First-principles data

We ran r2SCAN ΔSCF on r2SCAN+rVV10 geometries on a V atom (in Cl2HOV; bonded to O and 2 Cl, and to 2 O of the surface) of the adsorbed product of the step O-VCl3* + H2O + H2O → O-VCl2(OH)* + HCl + H2O (earlier: VCl4 binds at O-H and loses Cl as HCl) on (101) surface of α-cristobalite SiO2 with a single-silanol density of 4.9 nm⁻² (coverage 0.61 per nm²) (remark: not checked against measurements; the product may have lower forms; less sure, as electrons probably drifted into a level that the hole pulls down; about the mean of a spin-split line; less sure for a transition metal in a compound) and found that its EB(V 2p3/2) − EB(V 2p3/2 of gaseous VOCl3, site bonded to O and 3 Cl) is -1.66 eV and its CLS_FS of V 2p3/2 with respect to V bonded to O and 3 Cl in gaseous VOCl3 is -0.84 eV.
We ran LAK on r2SCAN geometries on Zn-doped AlAs (F-43m, 6.25% of Al sites substituted, 1.4×10²¹ cm⁻³) (periodic array of neutral dopants, at the undoped r2SCAN lattice, no spin-orbit coupling) (remark: the same calculation in HSE06 missed its lab check) and found that its calculated bandgap shift of the undoped host with the same number of holes and a uniform compensating background is 0.042 eV, its optical effective mass for the same hole doping modelled by a uniform neutralising background instead of dopants is 0.598 m_e and its unscreened plasma energy of the pristine host with as many holes and a uniform compensating background charge is 1.77 eV.
When the reaction Ni(dmap)2* → Ni(dmap)* + dmap* on Ni/Si-terminated NiSi(111) precovered with 5.2 Cl per nm² (1.54 nm² cell, dmap: 1-dimethylamino-2-propoxide) is calculated with RPBE//rev-vdW-DF2 (remark: the layer rearranges into a higher form than its reference, and a lower one may exist; the search may have missed a lower arrangement of the layer; a lower path may have been missed; the reactant is unbound in this method, so this means little; the top lies below the separated reactants or products), the activation energy from the adsorbed reactant is -0.07 eV.
We ran r2SCAN+rVV10 on antipolar Pbca-Hf0.5Zr0.5O2 with 12.5% of the host cations replaced by aluminum and 3.12% of the oxygen sites left vacant to compensate (clamped to the polar phase's (001) plane at 0% biaxial strain, in its own lowest orientation, one quasi-random Hf14Zr14Al4O62 cell) and found that its cell volume divided by the number of cation sites is 32.73 Å³ and its σ∥ (mean in-plane stress, tensile positive) is 2.7 GPa.
When the reaction 3/2 [Cu(Me-amd)]2(g) + 3 [Al(CH3)2Cl]2(g) → Cu3Al(s) + 3 Al(Me-amd)Cl2(g) + 2 Al(CH3)3(g) + 6 CH3(g) (Me-amd: N,N'-dimethylacetamidinate) is calculated with optB88-vdW//rev-vdW-DF2 (remark: this method missed its lab check, putting depositions too far uphill), the ΔE_rxn (electronic) is 8.24 eV, the Gibbs reaction energy at 200 °C, all gases at 1 bar each is 2.51 eV, the Gibbs reaction energy at 300 °C, all gases at 1 bar each is 1.46 eV and the Gibbs reaction energy at 400 °C, all gases at 1 bar each is 0.42 eV.
We ran PBEsol on HSE06 geometries on a Si dangling bond (backed by two Si and one Ge) (charge -1; 0.3 Å into the Si0.75Ge0.25 from the interface; nearest its centre are Si at 0.0 Å, Si at 2.3 Å and Si at 2.4 Å) in a stack of Si0.75Ge0.25(110) strained to Si, with nitrided SiO2 on top (remark: atoms' shifts narrowly missed their lab check; one small model of the interface) and found that its initial-state ΔBE(Si 2p) due to the defect (avg. of 2 atoms, 4.1 Å from defect center) is -0.36 eV and its defect-induced initial-state O 1s core-level shift for one atom 4.1 Å from the defect center is -0.32 eV.
When interstitial H near the interface of HfO2 on GaN(0001) (0.1 Å into the GaN from interface 2, the N face, (000-1), of GaN against HfO2, bonded to 1 N at charge +1, bonded to 2 Hf at charge -1) is calculated with HSE06 hybrid DFT (remark: one site in one model; the H stays a proton, with its electrons on the stack's own atoms; this method missed its lab check), the isotropic hyperfine coupling constant A_iso of the 177Hf nucleus with the most spin density, charge state 0 is 137.0 MHz.
We ran r2SCAN meta-GGA on diffusion of the pair of substitutional W and a vacancy on Al sites in bulk CsCl-type IrAl (remark: not checked against measurements) and found that its activation energy for migration is 4.05 eV.
When the reaction Ni(Me-amd)2* → Ni(CH3NC(CH3)NCH2)(Me-amd)* + H* on Al/Ni-terminated NiAl(110) precovered with 11.0 H per nm² (1.64 nm² cell, Me-amd: N,N'-dimethylacetamidinate) is calculated with RPBE//rev-vdW-DF2 (remark: the clean surface was searched harder than the layer), the change in transition-state energy from the clean surface, with both energies relative to the gas is 0.91 eV.
We ran r2SCAN meta-GGA on the recoil ejection of HfF4 from the surface of reconstructed bare monoclinic HfO2(001) with O then replaced by 2 F at 11.4 per nm² (kick along the outward normal to the group HfF4 as a whole with ligands that it shared with its neighbours, which has 2 Hf-O, 1 Hf-F and 4 F-Hf bonds to the surface and whose Hf lies 1.22 Å below the highest atom, 1.06 nm² cell at 0 K) and found that its average Hf-O bond length to the surface before the kick is 2.03 Å, its length of the Hf-F bond anchoring it to the surface prior to recoil is 2.15 Å, its average F-Hf bond length to the surface before the kick is 2.13 Å, its mean d_Hf-F within the group before the kick is 2.07 Å, its total Bader charge of the group before recoil is -0.21 e and its Bader effective charge of the struck hafnium atom before momentum transfer is 2.73 e.
We ran HSE06 hybrid DFT on Bi on B's site in BN (F-43m) (remark: not converged with the cell's size) and found that its zero-phonon transition energy for electron capture by the q = +2 defect is 3.06 eV, its Franck-Condon shift dFC for capture of an electron by a center of charge +2 is 0.61 eV, its mean phonon energy ħω for electron capture at q = +2 is 135 meV, its Huang–Rhys factor (lower bound) for electron capture in the +2 charge state is 4.5, its classical NMP barrier (e⁻ capture, initial charge state +2) is 2.44 eV and its peak photon energy emitted if electron capture by the +2 charge state is radiative is 2.45 eV.
When the reaction W((CH3)3CN)2(N(CH3)2)2(g) + 6 (CH3)3CNH2(g) → W(s) + 12 CH3CH2CH3(g) + 5 N2(g) is calculated with rev-vdW-DF2 (remark: this method missed its lab check, putting depositions too far uphill), the ΔE_rxn (electronic) is -1.26 eV, the Gibbs reaction energy at 200 °C, all gases at 1 bar each is -9.45 eV, the Gibbs reaction energy at 300 °C, all gases at 1 bar each is -10.98 eV and the Gibbs reaction energy at 400 °C, all gases at 1 bar each is -12.49 eV.
We ran rev-vdW-DF2 on the reaction Si3H8* → SiH3SiHSiH3* + H* on Si-terminated tetragonal WSi2(112) precovered with 18.5 W per nm² (1.24 nm² cell) (remark: this method missed its lab check on clean surfaces' barriers; the layer is metastable; only an estimate, as no saddle converged; a reactant or product has no intact minimum; the top lies below the separated reactants or products) and found that its apparent activation barrier, referenced to the gas-phase reactant is -6.87 eV and its change in transition-state energy from the clean surface, with both energies relative to the gas is -6.64 eV.
When scission of the hafnium–oxygen bond of Hf(OH)3-OTi(OH)3, a cluster model of doped or mixed HfO2, by H3PO4 in water (3 further explicit waters, etchant at 1 mol/L, a path on which the metal first binds the new group) is calculated with LC-ωPBE-D3(BJ)/SMD//B3LYP-D4 (remark: this method missed its lab check; the change with temperature is unreliable; the metal has fewer neighbors than in many solids, so may react far more easily than its film; the metal may hold too few waters; ωB97M-V's barriers on metals are below measured ones; forms with a further bridge, which can be much lower, were left out), the log10 of the Eyring rate constant per bond (s⁻¹) at 80 °C and 1 M etchant is 3.1 and the log10 of the Eyring rate constant per bond (s⁻¹) at 160 °C and 1 M etchant is 4.6.
We ran ωB97M-V/C-PCM//B3LYP-D4 on the aqueous cleavage of the Ge-Ge bond of GeH2(OH)-GeH3 (a cluster model of germanium) by OH⁻ with N(CH3)4⁺ (3 further explicit waters, etchant at 1 mol/L, its parts already together, associative path) (remark: this method missed its lab check; ωB97M-V's barriers for Ge and SiGe are far above those from measured etch rates) and found that its maximum Gibbs energy rise from the reactants or any minimum to a later transition state at 25 °C is 53.2 kJ mol⁻¹ and its log10 of the Eyring rate constant per bond (s⁻¹) at 25 °C and 1 M preassociated etchant is 3.5.
When wurtzite GaN with Be on 4.17% of the cation sites and Zr on 4.17% of the cation sites (stress-free, one quasi-random Ga44Be2Zr2N48 cell) is calculated with DFT-LDA (remark: the same calculation in r2SCAN+rVV10 missed its lab check), the high-frequency dielectric constant perpendicular to the c axis is 5.79 and the ε∞ (E ∥ c) is 5.98.
When the reaction Rh(acac)(CO)2* → Rh(CH3C(O)CHC(CH2)O)(CO)2* + H* on Rh(211) precovered with 7.3 CO per nm² (1.78 nm² cell, acac: acetylacetonate) is calculated with rev-vdW-DF2 (remark: this method missed its lab check on clean surfaces' barriers; the barrier may be too high, as the path starts above the reactants' lowest state), the activation energy from the adsorbed reactant is 0.55 eV and the apparent activation barrier, referenced to the gas-phase reactant is -1.80 eV.
We ran HSE06 hybrid DFT on a C substitutional on N adjacent to a C substitutional on N (C(N)–C(N)) in w-AlN (charge -1, spin 1/2, about Cs symmetry, nucleus: Al with 3 N at 1.90 to 1.91 Å and 1 C at 1.96 Å, 4.71 Å from the atom with the most spin) and found that its Voronoi spin population of the atom is 0.049 electrons, its atomic s spin population ρs (PAW sphere) is 0.008 electrons, its spin-up minus spin-down p occupation in the atom's PAW sphere is 0.022 electrons and its Nd↑ − Nd↓ in the atom's PAW sphere is 0.008 electrons.
We ran DFT (PBEsol) on calcium and tungsten co-doped ZrO2, monoclinic P21/c polymorph, 3.12% and 3.12% of cation sites respectively (stress-free, one quasi-random Zr30CaWO64 cell) and found that its mean strain-clamped static permittivity, electronic plus ionic is 21.2, its smallest principal component of the clamped static dielectric tensor is 17.2, its intermediate principal static dielectric constant at constant strain is 22.2 and its maximum principal value of the clamped static dielectric tensor (constant strain) is 24.2.
We ran DD-r2SCAN on a Si substitutional on Zn adjacent to an interstitial H atom (Si(Zn)–H(i)) in wurtzite ZnO (#186) (net spin 1 μB at charge +2 and 0 μB at charge +1) (remark: one charge is never the lowest (negative U); the pair isn't bound at some charges) and found that its mass-weighted lattice relaxation ΔQ between the +2 and +1 charge states is 2.77 amu^½ Å and its maximum atomic displacement between charge states +2 and +1 is 0.53 Å.
We ran DD-RSH-CAM on a Gd substitutional on Si (Gd(Si)) in α-Si3N4 (on the 6c site with 4 N neighbours at a mean 1.74 Å) (remark: the carriers may be the host's own; a charge may not be stable; this method missed its lab check; 4f levels left out) and found that its (−1/−3) thermodynamic transition level above the valence band edge is 6.38 eV and its (−1/−3) thermodynamic transition level below the conduction band edge is 0.88 eV.
When the band of the antisymmetric C-H stretch of CH3 bonded to N (the higher in wavenumber of 2 such; one mode per cell) at the reacting site after the step SiMe3(NMe2) → SiMe3* + NMe2* on (-111)-oriented monoclinic ZrO2 with a bare surface (1.3 nm² cell) is calculated with DFT (PBEsol) (remark: the product may have lower forms), the ⟨d⟩ of the stretching bonds is 1.105 Å.
We ran RPBE//rev-vdW-DF2 on the reaction Rh(CH2CHCH2)(CO)2* → Rh(CH2CHCH2)(CO)* + CO* on Si-terminated MnP-type RhSi(011) (axes b < a < c) precovered with 3.8 CH2CHCH2 per nm² (1.58 nm² cell) (remark: the layer has a lower arrangement that the search missed; the layer rearranges into a higher form than its reference, and a lower one may exist; any barrier to entering the layer is left out) and found that its apparent activation barrier, referenced to the gas-phase reactant is 1.36 eV.
When a substrate-free film of 7 cation planes cut parallel to (100) from a halite-type MgO crystal (Fm-3m) (3×3 cell, bare, doped with 1 Be for Mg per 79 Å² cell, dopants in the middle layers) is calculated with r2SCAN+rVV10 (remark: not checked against measurements), the solution energy (taking up wurtzite BeO and giving off rock-salt MgO) is 1.760 eV per Be and the absolute difference in vacuum-level step between the doped and undoped films is 0.32 eV.
When Ge-doped BAs (F-43m, 5.7×10²⁰ cm⁻³, 1.56% of As sites substituted) (periodic array of neutral dopants, at the undoped r2SCAN lattice, no spin-orbit coupling) is calculated with LAK on r2SCAN geometries (remark: not checked against measurements), the band velocity renormalization v/v_undoped at the Fermi surface (corrected for Brillouin-zone folding) is 0.97, the spectral weight retained by the unfolded band at EF is 93 %, the proportion of the band's wavefunction weight on Ge sites at E = EF is 3.6 % and the pre-doping band weight on the replaced atom at EF is 0.8 %.
When an ordered monolayer of the carboxylic acid C12H22O2 (R-COOH → RCOO* + ½ H2, R = undec-10-enyl) on bare Cu(100) substrate (4.51 molecules per nm², 2 per cell) is calculated with rev-vdW-DF2 (remark: this kind of calculation missed its lab check; such changes were mostly too negative), the work function shift ΔΦ on coating is -0.41 eV.
When a Cl atom (in Cl4Si2; bonded to Si, and to Cu of the surface) of reacted Si2Cl6 (split into Cl4Si2 (on Cu and O) and 2 × Cl (on Cu)) on bare Cu2O(111) (coverage 0.81 per nm²) is calculated with PBEsol ΔSCF on r2SCAN+rVV10 geometries (remark: its lab check passed, but had no case like this; another termination may be more stable; the surface is metastable, as it has a lower form; other products may be lower), the Cl 2p3/2 core-level binding energy (CLBE, from the surface's pre-adsorption vacuum level, aligned to one measured peak) is 205.11 eV.
We ran harmonic transition-state theory on optB88-vdW//rev-vdW-DF2 on the reaction RuO(cymene)* → RuO* + cymene* on Ru(10-15) (cymene: p-cymene) (remark: the same calculation in rev-vdW-DF2 missed its lab check on barriers; a bond is so stretched that an adsorbate may be little more than its pieces) and found that its log10 of the rate constant of the forward reaction in s⁻¹ at 200 °C is 10.9, its log10 of the rate constant of the forward reaction in s⁻¹ at 300 °C is 11.2 and its log10 of the rate constant of the forward reaction in s⁻¹ at 400 °C is 11.4.
We ran LC-ωPBE-D3(BJ)/SMD//B3LYP-D4 with no outer waters on the aqueous conversion of [La(C5H7O2)(OH)(H2O)4]⁺ (distorted pentagonal bipyramidal, singlet, ligand bound by 2 carbonyl O) to [La(C5H7O2)(OH)(H2O)3]⁺ (trigonal prismatic, singlet, ligand bound by 2 carbonyl O) (balanced by liquid water; ligand, in any protonation state: acetylacetonate) (remark: not checked against measurements) and found that its standard free energy change ΔG° at 25 °C is -0.6 kJ mol⁻¹.
When an H atom (neighbours Ga at 1.78 Å (which has 4 O), Ga at 1.78 Å (4 O); nearest O at 2.57 and 2.58 Å) at an O vacancy holding one H (charge +1; as H on metal; the missing O was bonded to 3 Ga; nearest metals Ga at 1.8 Å, Ga at 2.2 Å, Ga at 2.3 Å, Ga at 3.1 Å and Ga at 3.6 Å) in amorphous Ga2O3 is calculated with HSE06 on r2SCAN geometries (remark: such values missed their lab check, which had only other elements; a learned potential made the glass), the ²H C_Q is 0.068 MHz and the EFG tensor asymmetry is 0.18.
We ran HSE06 ΔSCF on r2SCAN geometries on a N substitutional on P adjacent to an interstitial H atom (N(P)–H(i)) in 3C-GaP (charge +1, atom: N with 1 H at 1.03 Å and 3 Ga at 2.06 Å, part of the defect) (remark: such values missed their lab check; one k-point can split like atoms by about 0.3 eV) and found that its ΔEB(N 1s) relative to N_P (q = 0) is 0.89 eV.
When Te-doped BP (F-43m, 6.25% of P sites substituted, 2.7×10²¹ cm⁻³) (periodic array of neutral dopants, at the undoped r2SCAN lattice, no spin-orbit coupling) is calculated with r2SCAN meta-GGA (remark: not checked against measurements), the Fermi energy measured from the bottom of the conduction band is 0.471 eV.